- amorphous In-Zn oxide (In:Zn = 1:3), Zn atom (bonded to 4 O; 2.63 Å from the defect) at two interstitial H from a split H2 (charge 0; as one H on metal and a hydroxyl; the metals nearest to either H are Zn at 1.6 Å, Zn at 2.3 Å, Zn at 2.4 Å, Zn at 2.4 Å and Zn at 2.6 Å): DFT (r2SCAN) (remark: not checked against measurements; a learned potential made the glass; with the core hole its sign may differ) Zn 1s binding energy shift in the initial-state approximation, relative to the Zn mean in the pristine film 0.11 eV, Zn 1s BE shift (initial state only, same atom, defective minus pristine) 0.38 eV
- amorphous In-Zn oxide (In:Zn = 1:2), Zn atom (bonded to 5 O; to 4 O without the defect; 2.55 Å from the defect) at an O vacancy (charge 0; the missing O was bonded to 2 In and 2 Zn; nearest metals In at 1.8 Å, Zn at 1.8 Å, Zn at 2.5 Å, In at 2.7 Å and Zn at 3.1 Å): DFT (r2SCAN) (remark: not checked against measurements; a learned potential made the glass; with the core hole its sign may differ) Zn 1s binding energy shift in the initial-state approximation, relative to the Zn mean in the pristine film 0.09 eV, Zn 1s BE shift (initial state only, same atom, defective minus pristine) 0.31 eV